First-principles data

Q: What does r2SCAN+rVV10 give for InYSe₃ (space group R3m)?
A: The volume is 28.6 Å³/atom.